Simulation summary

| Formula | System | Method | Remark | Result |
|---|---|---|---|---|
| Cu substituting for Ir at the Σ3 (111)[1-10] symmetric tilt grain boundary in CsCl-type IrAl | substituting on the most open Ir site, one solute atom per 0.62 nm² | DFT-r2SCAN | not checked against measurements | E_seg vs. substitutional solute in bulk IrAl (E_seg < 0: segregation favored) -0.51 eV |
| S substituting for Al at the IrAl(110)/Ta-terminated WC-type TaN(0001) coincidence interface | one solute atom per 1.14 nm², matched at 9:16 surface cells, rotated by 5.9°, TaN strained by -0.4% and -4.2% | RPBE | not checked against measurements; an idealized interface, with no sites tried inside the TaN | lowest segregation energy, referenced to a substitutional site in bulk IrAl (negative values favour segregation) -2.03 eV |
| Si substituting for Ir at the metastable form of the coincidence interface of IrAl(110) with O-terminated α-quartz SiO2(0001) | substituting on the most open Ir site, one solute atom per 1.27 nm², matched at 10:6 surface cells, rotated by 0°, SiO2 strained by 1.4% and -0.6% | DFT-r2SCAN | not checked against measurements; an idealized interface, with no sites tried inside the SiO2; the partner has distorted; the clean interface may be only metastable; the host has moments that may be an artifact | E_seg vs. substitutional solute in bulk IrAl (E_seg < 0: segregation favored) -6.20 eV |